Computed values

r²SCAN+rVV10 with HSE06 band edges gives R-3m Sb2Te3(0001) on Fm-3m Rb2TeCl6(111) a valence offset (film less substrate) of 1.94 eV and a conduction offset (film less substrate) of -0.925 eV.
r²SCAN+rVV10 with HSE06 band edges gives I41/a SrMoO4(001) on P4/nmm LaCuOS(102), fit 2 a valence offset (film less substrate) of -3.33 eV and a conduction offset (film less substrate) of -1.00 eV.
r²SCAN+rVV10 with HSE06 band edges predicts that P21/m Bi2In4S9(101) on C2/m As2Te3(100) has a valence offset (film less substrate) of -0.876 eV and a conduction offset (film less substrate) of 0.763 eV.
r²SCAN+rVV10 with HSE06 band edges predicts that cubic CaTe(100) on cubic Ar(111) has a valence offset (film less substrate) of 6.36 eV and a conduction offset (film less substrate) of -2.03 eV.
r²SCAN+rVV10 with HSE06 band edges predicts that trigonal SrSb2O6(10-12) on orthorhombic GeAsSe(001), lattice match 2 has a valence offset (film less substrate) of -2.17 eV and a conduction offset (film less substrate) of 0.411 eV.
r²SCAN+rVV10 with HSE06 band edges gives trigonal Te(10-10) on trigonal Hf2N2S(01-11) a valence offset (film less substrate) of 0.561 eV and a conduction offset (film less substrate) of -0.777 eV.
r²SCAN+rVV10 with HSE06 band edges gives trigonal Li2CeN2(0001) on CaFe2O4-type SrY2O4(100) a valence offset (film less substrate) of 2.68 eV and a conduction offset (film less substrate) of 0.0565 eV.
r²SCAN+rVV10 with HSE06 band edges predicts that tetragonal InGaP2(112) [zincblende (110)] on cubic Si(110), lattice match 2 has a valence offset (film less substrate) of -0.191 eV and a conduction offset (film less substrate) of 0.474 eV.
r²SCAN+rVV10 with HSE06 band edges predicts that cubic Ca3BiN(110) on rhombohedral Al2O3(01-12), lattice match 2 has a valence offset (film less substrate) of 4.35 eV and a conduction offset (film less substrate) of -3.13 eV.
r²SCAN+rVV10 with HSE06 band edges gives F-43m InSb(110) on Cmce BaB2Se6(001) a valence offset (film less substrate) of 1.05 eV and a conduction offset (film less substrate) of -1.45 eV.
r²SCAN+rVV10 with HSE06 band edges gives trigonal ZrSe2(0001) on orthorhombic RuSb2(010) a valence offset (film less substrate) of -0.0812 eV and a conduction offset (film less substrate) of 0.243 eV.
r²SCAN+rVV10 with HSE06 band edges gives tetragonal BaTiO3(100) on L-Mg2NF(001) a valence offset (film less substrate) of -0.684 eV and a conduction offset (film less substrate) of -1.07 eV.
r²SCAN+rVV10 with HSE06 band edges gives P21/m PbTi3O7(100) on Pm-3m CsPbCl3(110) a valence offset (film less substrate) of -1.50 eV and a conduction offset (film less substrate) of 0.232 eV.
r²SCAN+rVV10 with HSE06 band edges gives tetragonal MgF2(110) on tetragonal Sr4As2O(110) a valence offset (film less substrate) of -7.09 eV and a conduction offset (film less substrate) of 0.798 eV.
r²SCAN+rVV10 with HSE06 band edges predicts that cubic Y3Al5O12(100) on chalcopyrite CuAlTe2(001) has a valence offset (film less substrate) of -2.31 eV and a conduction offset (film less substrate) of 1.83 eV.
r²SCAN+rVV10 with HSE06 band edges gives hexagonal ZnO(0001)A on hexagonal WSe2(0001) a valence offset (film less substrate) of -0.591 eV and a conduction offset (film less substrate) of 0.515 eV.